Ni1 W6 Zn1 in Pm-3, on the lattice of Ta6NiZn
functional: DFT (PBEsol)
average nearest-neighbor distance: 2.612 angstrom
average W-site bond length (14 nearest neighbors): 2.951 angstrom

Ba2SrTi3O9 in Pmm2
functional: rigid-ion Morse (force field)
remark: doubtful
isotropic shear modulus μ (Hill approximation): 89.56 GPa
Hill-averaged Young's modulus: 227.4 GPa
Hill-averaged Poisson ratio: 0.270
polycrystalline longitudinal elastic wave velocity vl: 7.044 km s⁻¹
polycrystalline transverse sound velocity: 3.957 km s⁻¹
Debye characteristic temperature from elastic data: 563.7 K